Computed values

According to HSE06, a lithium-on-silicon substitution (Li_Si) in alpha-quartz silicon(IV) oxide (space group P3_221, trigonal) (remark: not converged with the cell's size; the host's gap may be too narrow) has a transition level above valence band (+3/+2) of 1.62 eV and a transition level below conduction band (+3/+2) of 6.20 eV.